Calculated properties

According to r²SCAN+rVV10, Sn_1 on clean RuAl(110) (remark: this method missed its lab check on metal adatoms; the slab's magnetism may be an artefact) has an Eb of the adatom relative to the free atom (negative = bound) of -4.647 eV.
At the CCSD(T)//ωB97X-D3(BJ) level, the gas-phase dissociative electron attachment e⁻ + AuMe(PF3) → Au(PF3)⁻ + CH3 (remark: not checked against measurements) shows a thermochemical threshold Eth(0 K) of 1.17 eV.
At the optB88-vdW//rev-vdW-DF2 level, an adlayer of EtCp on Ir(100) (1.19 nm² cell) (remark: not checked against measurements) shows an average formation energy per adsorbate at a coverage of 0.8 nm⁻², relative to gas-phase CH₄ and H₂ of 3.99 eV, an average formation energy per adsorbate at a coverage of 1.7 nm⁻², relative to gas-phase CH₄ and H₂ of 4.04 eV, an average formation energy per adsorbate at a coverage of 2.5 nm⁻², relative to gas-phase CH₄ and H₂ of 4.22 eV and an average formation energy per adsorbate at a coverage of 3.4 nm⁻², relative to gas-phase CH₄ and H₂ of 4.55 eV.
At the PBE0-D3(BJ)//ωB97X-D3(BJ) level, the gas-phase ion-pair formation e⁻ + SbCl3(PMe3) → SbCl2(PMe3)⁺ + Cl⁻ + e⁻ (remark: not checked against measurements) shows a thermochemical threshold Eth(0 K) of 5.66 eV.
At the rev-vdW-DF2 level, the reaction Co(iPr-dad)2* → Co(iPr-dad)* + iPr-dad* on Co/Si-terminated CoSi(100) precovered with 0.6 iPr-dad per nm² (1.56 nm² cell, iPr-dad: 1,4-diisopropyl-1,4-diazabutadiene) (remark: this method missed its lab check on clean surfaces' barriers; close to its periodic image, so may depend on the cell's size; a lower path may have been missed; only an estimate, as no saddle converged) shows an Ea from the adsorbed reactant of 1.75 eV.
At the DD-r²SCAN level, a nearest-neighbor Al_Zn–V_Zn pair in IGZO (#10) (with its cations ordered, net spin 1 μB at charge +2 and 0 μB at charge +1) (remark: one charge is never the lowest (negative U); such values missed their lab check) shows an Eem for electron capture at q = +2 (vertical, if radiative) of 0.83 eV, a vertical defect-to-conduction-band transition energy, initial charge +1 of 3.93 eV, a photon energy of vertical emission on hole capture at charge +1, if radiative of 0.15 eV and a vertical optical transition energy for hole ionization at q = +2 of 3.25 eV.
According to HSE06, a nearest-neighbor Mg_Al–Zn_Al pair in aluminum nitride (charge -1, spin 1/2, about Cs symmetry, nucleus: N with 4 Al at 1.88 to 1.90 Å, 2.95 Å from the atom with the most spin, mean of 2 alike) (remark: the sign means little, as η is near 1) has a ¹⁴N quadrupole coupling constant e²qQ/h of 0.10 MHz and a quadrupolar asymmetry parameter ηQ of 0.92.
According to r²SCAN with half a core hole, an O atom (neighbours In at 2.11 Å (which has 6 O), In at 2.20 Å (5 O), In at 2.24 Å (5 O), In at 2.29 Å (6 O)) in amorphous indium gallium oxide with an atomic In:Ga ratio of 1:2 (defect-free, quenched sample 2, 1 eV broadening, energy scale calibrated to ZnO's measured peak) (remark: such values missed their lab check; a learned potential made the glass) has an O K-edge absorption onset at a cross section of 0.25 Mb of 531.30 eV, an O K-edge XAS centroid (528–548 eV) of 538.46 eV, an O K-edge XAS peak position (1st of 4 peaks) of 533.2 eV, an O K-edge NEXAFS peak energy (2nd peak out of 4) of 535.8 eV, an energy of the 3rd of 4 absorption maxima at the oxygen K edge of 539.7 eV and an O K-edge NEXAFS peak position (4th of 4) of 545.4 eV.
According to PBEsol ΔSCF on r²SCAN+rVV10 geometries, a B atom (in B2H5; bonded to 3 H and B, and to 3 W of the surface) of the adsorbed product of the step B2H6 → H* + B2H5* (B2H6 dissociates at its B-H bond) on bare W(110) (coverage 0.88 per nm²) (remark: its lab check passed, but had no case like this; the product may have lower forms) has an EB(B 1s) (EF = 0, calibrated to one experimental line) of 189.91 eV.
According to DD-PBE0 on r²SCAN geometries, an interstitial metal atom, Pd, in a-SiN:H with hydrogen concentration of 20 at.% (charge 0, mean over cells' lowest sites) (remark: not checked against measurements; the glass is a bond-switching model; the guest binds to a flaw of the glass in some cells) has a solution energy (atomic Pd reference) of -2.00 eV.
At the DD-PBE0 on HSE06 geometries level, Ag on Zn's site next to Na on Zn's site in wurtzite ZnO (P63mc) (charge 0, spin 1, about Cs symmetry, nucleus: Na with 4 O at 2.17 to 2.24 Å, part of the defect, 3.2 Å from the atom with the most spin) shows a ²³Na quadrupolar coupling constant CQ of 1.89 MHz and a spin-up minus spin-down electron count in the atom's Voronoi cell of 0.001 electrons.
According to r²SCAN + T-matrix, Nb on Ge's site in diamond-cubic Ge (Fd-3m) (neutral, 1 unpaired electron, Nb relaxed off the site, like an interstitial beside a vacancy) (remark: not checked against measurements; leaves out scattering by the defect's spin or reorientation; rough, as its electronic state depends on the k-points) has a ν_res, lowest resonant scattering frequency of phonons, sharp or broad, from phase shifts of 1.6 THz.
At the r²SCAN with HSE06 band edges + a hydrogenic model with r²SCAN's band mass level, an Al_Mg center in ordered Mg₀.₅Zn₀.₅O (#26) (an ordered alloy, in the growth that favours it most, with chemical potentials relative to the elements of -3.57 eV for Al and -2.66 eV for Mg) (remark: the host itself is unstable; the chemical potentials are unsure; not checked against measurements) shows a charge-state 0 formation energy (EF at the VB maximum) of 0.69 eV.
At the PBEsol with a finer k-mesh on r²SCAN+rVV10 geometries level, an MFM capacitor at V = 0 (film: Pca21 Hf₀.₅Zr₀.₅O₂ (001), both electrodes: TiN (111) with Ti termination) (8 cation planes thick, ordered alloy, rock-salt TiN strained to fit the film, abrupt single-domain model, polarization counted from cubic fluorite, with 1/2 F added for each outermost cation at its top interface, at the top electrode) (remark: the same calculation in r2SCAN+rVV10 missed its lab check; sensitive to spin; includes any change in the interface's bonding) shows an electron barrier change ΔΦn upon polarization switching (away from the electrode minus toward it) of -0.12 eV.
According to DD-r²SCAN + one-dimensional multiphonon theory with HSE06 coupling, a nearest-neighbor Y_Hf–Hᵢ pair in monoclinic hafnium oxide (#14) (net spin 1 μB at charge -1 and 0 μB at charge -2, in a metastable form at charge -1) (remark: one charge is never the lowest (negative U); the pair isn't bound at some charges; depends on where the coupling is taken; such values missed their lab check badly, and real capture can be far faster) has a direct nonradiative multiphonon electron capture cross section at T = 300 K, initial charge state -1 of 2.1e-19 cm².
At the r²SCAN level, a Zn atom (bonded to 4 O at 1.89 to 2.06 Å) in amorphous In-Ga-Zn oxide (In:Ga:Zn = 1:3:6) (defect-free, quenched sample 7) (remark: such values missed their lab check; a learned potential made the glass) shows a ⁶⁷Zn quadrupolar coupling constant C_Q of 27.6 MHz and a ηQ of 0.21.